First-principles data

At the transition-state theory on r2SCAN+rVV10 level, Ni/Pt(111) (single adatom) (remark: this method missed its lab check on barriers) shows a rate per path of hopping in the easiest direction (25 °C) of 2e+08 s⁻¹, a rate per path of hopping in the easiest direction (100 °C) of 1.4e+09 s⁻¹, a rate per path of hopping in the easiest direction (250 °C) of 1.3e+10 s⁻¹ and a rate per path of hopping in the easiest direction (400 °C) of 4.3e+10 s⁻¹. According to HISS, carbon interstitial close to the amorphous HfO2/amorphous InGaZn4O7 interface (4.3 Å into the amorphous HfO2 from interface 1, bonded to 3 O at charge +4, bonded to 1 Hf + 2 O at charge +2) (remark: one site in one model; one charge is only metastable; includes a wider rearrangement of the stack; not converged with the cell's size; the same calculation in HSE06 missed its lab check) has a transition level above valence band of amorphous InGaZn4O7 (+4/+3) of 4.66 eV and a transition level above valence band of amorphous InGaZn4O7 (+4/+2) of 3.77 eV. At the r2SCAN level, bulk diffusion of As in Rh (remark: this method missed its lab check) shows an activation energy including any defect formation of 2.74 eV. At the HSE06 ΔSCF on r2SCAN+rVV10 geometries level, a C atom (bonded to H and 2 O) of intact adsorbed HCOOH on aminated m-HfO2(001) surface with bridging NH2 and bridging OH coverages of 3.8 and 3.8 nm⁻², respectively (coverage 0.95 × 10¹⁴ cm⁻²) (remark: not checked against measurements; the surface is metastable, as it has a lower form; at best metastable, as a reacted form is lower; less sure, as electrons probably drifted into a level that the hole pulls down) shows a core-level C 1s binding-energy shift (relative to C bonded to H and 2 O in gaseous HCOOH) of -1.53 eV.